Simulation summary

Compound; Symmetry; System; Functional; Surface energy γ [J m⁻²]
orthorhombic SnSr(111) surface; Cmcm, No. 63; -; GGA-PBE; 0.47
Rh2Lu Laves phase(100) surface; -; -; r²SCAN; 1.97
ThRu3B2; P6/mmm; (20-21) surface; r²SCAN; 2.14
cubic Tc2W5Ti(110) surface; Pn-3m, No. 224; -; r²SCAN; 3.27